First-principles data

hexagonal Ti4InN2S in No. 187, Tl atom occupying an In lattice site (Tl(In)), site fraction 1/4; optB86b-vdW; DOS near E_F (about ±0.4 eV) 0.510 states/eV per atom
YInSe3 in R-3, neutral In interstitial, 30-atom cell; r²SCAN; maximum host-atom displacement 0.230 angstrom
MgP2 in Pna21, Te substituting for P (site 2 of 2), 1 in 16; r²SCAN+D3(BJ)-ATM; energy of substitution 1.25 eV
trigonal ordered W0.5Mo0.5Si2C3 in No. 156, neutral vacancy on the C sublattice (V(C)) (site 5 of 6), 48-atom cell, μ_i = μ_i(pure element); PET-OMat-S (machine-learned potential); ΔE_f 1.57 eV
orthorhombic IrAl3 in No. 63; r²SCAN; E_f -0.69 eV per atom
orthorhombic Zr2Ni2In(110) in No. 65, 11.3 Å thick film; WC (remark: doubtful: it includes the strain energy of another functional's geometry); specific surface energy 2.21 J/m²
HfTaGe in P4/nmm; r²SCAN+SOC; average volume per atom 18.2 Å3/atom
tetragonal AcZn2VN4(100) in No. 121, 10.7 Å thick film; r²SCAN+SOC (remark: doubtful: it includes the strain energy of another functional's geometry); specific surface energy 1.34 J/m²